According to r²SCAN, SrCa3Zn4O8 (space group Pm) has an energy of mixing ΔE_mix (reference states: SrZnO₂ and CaZnO₂, both in space group Pnma) of 11.13 meV per atom.